Simulation summary

RPBE gives a dangling bond on an In atom bonded to two As and one O, close to the interface of In-terminated InAs(001) with HfO2 (0.3 Å into the InAs from interface 1, the upper cation-terminated (001) face of InAs against HfO2, total charge 0, reaction: In• + NH3 → In-NH2 + H) (remark: one path at one site in one model; the released atom ends up bonded, not free; not checked against measurements) a transition-state energy relative to the isolated neutral dangling bond and gas-phase NH3 of 2.62 eV and an energy change from the isolated neutral dangling bond and gaseous NH3 to the final state of 1.81 eV.